Computed values

compound  space group  functional  WF [eV]
cubic Sc2OsCd(331)  Fm-3m  r²SCAN  3.69